{"compound": "Ba3LaSn2O9", "space_group": "P-3m1", "system": "neutral Ba vacancy (site 1 of 2), 30-atom cell, from the pure elements", "method": "PBEsol", "energy of formation [eV]": 9.22}
{"compound": "IrRu7Si8", "space_group": "#69", "system": "neutral Ir_Si (next to 8 Ru), 32-atom cell, chemical potentials of the pure elements", "method": "optB88-vdW", "remark": "doubtful: it includes the strain energy of another functional's geometry", "energy of formation [eV]": 2.55}
{"compound": "GaRh2V", "space_group": "#139", "system": "neutral Ga_V, 32-atom cell, chemical potentials of the pure elements", "method": "r2SCAN", "energy of formation [eV]": -0.01}
{"compound": "NiPd2Sc", "space_group": "#123", "system": "neutral Pd_Ni, 32-atom cell, chemical potentials of the pure elements", "method": "r2SCAN", "remark": "doubtful", "energy of formation [eV]": -0.74}
{"compound": "Pd2Se3SnTe3", "space_group": "#8", "system": "neutral H_i, 27-atom cell, chemical potentials of the pure elements", "method": "HSE06", "remark": "doubtful: it includes the strain energy of another functional's geometry", "energy of formation [eV]": 0.49}
{"compound": "Rh2YZn3", "space_group": "#191", "system": "neutral Vac_Rh, 36-atom cell, chemical potentials of the pure elements", "method": "r2SCAN", "energy of formation [eV]": 1.53}
{"compound": "LaBiRu2O6", "space_group": "Imm2", "system": "neutral O vacancy (site 3 of 3), 30-atom cell, from the pure elements", "method": "r2SCAN", "energy of formation [eV]": 3.40}
{"compound": "AlCZr3", "space_group": "#63", "system": "neutral C_i, 30-atom cell, chemical potentials of the pure elements", "method": "r2SCAN", "energy of formation [eV]": -0.34}
{"compound": "ScZrCu10", "space_group": "Pmmm", "system": "neutral Cu vacancy (site 1 of 5), 24-atom cell, from the pure elements", "method": "r2SCAN+SOC", "remark": "doubtful: it includes the strain energy of another functional's geometry", "energy of formation [eV]": 1.08}
{"compound": "Pb3Se3SnTe", "space_group": "#99", "system": "neutral Vac_Pb (site 2 of 3), 32-atom cell, chemical potentials of the pure elements", "method": "LDA", "remark": "doubtful: it includes the strain energy of another functional's geometry", "energy of formation [eV]": 1.73}
{"compound": "PdTa2", "space_group": "#69", "system": "neutral Vac_Ta, 27-atom host supercell, Ta-rich regime", "method": "PBEsol", "energy of formation [eV]": 2.92}
{"compound": "Mo4Ta3W2", "space_group": "#164", "system": "neutral Vac_Mo (next to 1 Mo, 4 Ta and 3 W), 36-atom cell, chemical potentials of the pure elements", "method": "MACE-MPA-0 (machine-learned potential)", "energy of formation [eV]": 3.73}
{"compound": "AlMoN2Ta2", "space_group": "#129", "system": "neutral Vac_Al, 48-atom cell, chemical potentials of the pure elements", "method": "PET-OMat-S (machine-learned potential)", "energy of formation [eV]": -0.21}
{"compound": "Cd2GaNaO4", "space_group": "#121", "system": "neutral O_i, 40-atom cell, chemical potentials of the pure elements", "method": "r2SCAN", "energy of formation [eV]": 1.30}
{"compound": "CMoN3Ti7", "space_group": "#8", "system": "neutral Mo_i, 36-atom cell, chemical potentials of the pure elements", "method": "BEEF-vdW", "remark": "doubtful: it includes the strain energy of another functional's geometry", "energy of formation [eV]": 3.93}
{"compound": "Al3As4In3P2", "space_group": "#156", "system": "neutral As_In (site 2 of 3), 48-atom cell, chemical potentials of the pure elements", "method": "r2SCAN", "energy of formation [eV]": 1.97}
{"compound": "Sc4InBiN2", "space_group": "P-6m2", "system": "neutral In vacancy, 32-atom cell, from the pure elements", "method": "PBEsol", "energy of formation [eV]": 2.22}
{"compound": "Si3C2Ge", "space_group": "Pmn21", "system": "neutral C interstitial, 24-atom cell, from the pure elements", "method": "HSE06", "remark": "doubtful: it includes the strain energy of another functional's geometry", "energy of formation [eV]": 1.81}
{"compound": "Cd5MgS6", "space_group": "#146", "system": "neutral Vac_S (site 3 of 4), 24-atom cell, chemical potentials of the pure elements", "method": "r2SCAN", "energy of formation [eV]": 3.10}
{"compound": "Hf3N5NbTi", "space_group": "#160", "system": "neutral Vac_Hf (site 1 of 3), 40-atom cell, chemical potentials of the pure elements", "method": "PET-MAD-S 1.6 (machine-learned potential)", "energy of formation [eV]": 1.85}
{"compound": "W2Mo2Se3Te5", "space_group": "P3m1", "system": "neutral Se vacancy (site 3 of 3), 36-atom cell, from the pure elements", "method": "PET-OMAD-S (machine-learned potential)", "remark": "doubtful: it includes the strain energy of another functional's geometry", "energy of formation [eV]": 3.70}
{"compound": "AgAu2InSb2", "space_group": "#115", "system": "neutral Vac_In, 24-atom cell, chemical potentials of the pure elements", "method": "PBEsol", "energy of formation [eV]": 0.21}
{"compound": "Ge2Ni2PdRh", "space_group": "#99", "system": "neutral Pd_Ge (next to 4 Ni, 4 Pd and 1 Rh), 24-atom cell, chemical potentials of the pure elements", "method": "LDA", "remark": "doubtful: it includes the strain energy of another functional's geometry", "energy of formation [eV]": 3.02}
{"compound": "AsGdOZn", "space_group": "#129", "system": "neutral Zn_As, 32-atom cell, chemical potentials of the pure elements", "method": "PBEsol", "remark": "doubtful", "energy of formation [eV]": 2.13}